HSE06 run on Rb2U2O7 in C2/m, monoclinic finished: calculated band-gap energy = 3.50 eV
HSE06 run on RbSm2CuSe4 in Cmcm, orthorhombic (remark: 4f levels left out) finished: calculated band-gap energy = 1.64 eV
HSE06 run on CsAgZrSe3 in Cmcm, orthorhombic finished: calculated band-gap energy = 1.07 eV
PBEsol run on Cs3Zr4Se8 in R3m, rhombohedral finished: calculated band-gap energy = 0.00 eV
HSE06 run on Ba2Sr2As2O in I4/mmm, tetragonal finished: calculated band-gap energy = 1.21 eV
r2SCAN run on NiCu2Au in P4/mmm, tetragonal finished: calculated band-gap energy = 0.00 eV
r2SCAN run on TiGe2O6 in Cmmm finished: calculated band-gap energy = 1.81 eV
HSE06 run on NaAsF6 in Cm finished: calculated band-gap energy = 8.15 eV
r2SCAN run on CaPbO3 in Pna2_1, orthorhombic, without spin polarization finished: calculated band-gap energy = 1.31 eV
r2SCAN run on Li4NBr in R-3m, rhombohedral finished: calculated band-gap energy = 2.23 eV
r²SCAN+rVV10 run on Sc2PbC in P6_3/mmc, hexagonal finished: calculated band-gap energy = 0.00 eV
PBE run on Na2PtIn in F-43m, cubic finished: calculated band-gap energy = 0.00 eV
DD-RSH-CAM with spin-orbit coupling run on delafossite LuAgO2 finished: calculated band-gap energy = 4.36 eV
G0W0 with spin-orbit coupling run on rhombohedral CsPbF3 finished: calculated band-gap energy = 5.30 eV
HSE06 run on Cs3AsO4 in Imm2, orthorhombic finished: calculated band-gap energy = 5.02 eV
HSE06 run on SrGaH5 in P4/nmm, tetragonal finished: calculated band-gap energy = 1.80 eV